Simulation summary

Formula  Symmetry  System  Functional  Remark  Result  experiment
Ta3VO8  Cm, monoclinic  -  r²SCAN  -  particle elongation (Gibbs–Wulff construction) 1.12; flatness of the Wulff construction 1.018; surface area fraction of the dominant form on the equilibrium crystal shape 32 %; mean surface energy of the equilibrium morphology 1.02 J/m²; formation energy at a particle size of 5 nm -2.749 eV per atom; particle sphericity from the Wulff construction 0.90  -
Er4GeTe3  Pm-3m, cubic  -  r2SCAN+rVV10  -  enthalpy of formation -1.4 eV per atom  -
Sr2PaO4  Pbam, orthorhombic  -  r2SCAN+rVV10  -  atomic volume 16 A^3/atom  -
K2NaAlAs2  Ibam, orthorhombic  -  r²SCAN  -  shear modulus G 16 GPa; modulus of elasticity in tension 40 GPa  -
Ag2HgGeTe2Se2  C2, monoclinic  -  an optimally tuned hybrid (PBE-based)  -  optimally tuned αSR 27.6 %; mean-square spread of the Wannier orbital chosen for optimal tuning 3.51 Å²  -
Mg9Si5  P63/m  interstitial Cu  a hydrogen-like model (on r2SCAN's band mass)  a hydrogen-like estimate  donor depth below Ec 0.00 eV; deepest defect level measured from the nearest band edge 0.00 eV  -
kappa-Zr9Mo4Fe  -  -  r²SCAN  the magnetic order is undecided  maximum magnetic moment on an individual atom 1.31 μ_B; Js 0.05 T; unsigned degree of spin polarisation at EF 6 %; FM stabilisation energy against the most favourable competing order 2 meV per magnetic atom  -
(0001)-oriented Pt2InSe3 surface  P-3m1, trigonal  -  r²SCAN  -  E_vac − E_VBM 4.8 eV  -
Ca2GeO4  Pnma  interstitial Zn  the study of a defect (r2SCAN, against HSE06's band edges)  -  ΔEf of the defect at midgap under optimal growth conditions for its formation 0.75 eV; interstitial E_f at EF = Eg/2 (elemental chemical potential) 0.75 eV  -
(001)-oriented W3MnB4 surface  Pmm2, orthorhombic  -  RPBE  -  RPBE ΔE_ads(*H) -0.306 eV; adsorption energy of CO calculated with the RPBE functional -1.50 eV; RPBE-calculated ΔE_ads(H) − ΔE_ads(CO) 1.19 eV  -
Sc2BiSe  R-3m, rhombohedral  -  r²SCAN  -  theoretical density 6.66 g/cc; signed distance to the hull of all other phases (positive above) 53 meV atom⁻¹; cohesive energy per atom 4.51 eV per atom; density of states at the Fermi level 0.52 per eV per atom  -
Ge  -  -  r2SCAN+rVV10  -  shear modulus G 56 GPa; modulus of elasticity in tension 133 GPa  shear modulus 52 GPa (diamond cubic, 300 K, square root of c44(c11-c12)/2 from single-crystal constants), Young's modulus 132 GPa